At the r²SCAN with spin–orbit coupling level, In3AsO7 (C2221) shows a spin-splitting energy ΔE (VB) of 0.00 meV and a conduction-band spin splitting Δ_c of 0.00 meV.

At the r²SCAN+rVV10 level, the lanthanum platinum telluride La₂Pt₂Te (I4/mmm) shows a mean Bader effective charge Q_B of La of 1.53 e, a mean Bader effective charge Q_B of Pt of -0.87 e and a mean Bader effective charge Q_B of Te of -1.31 e.